Computed values

At the GGA-PBEsol level, L21 AlCo2Zr shows a bulk modulus of 177 GPa.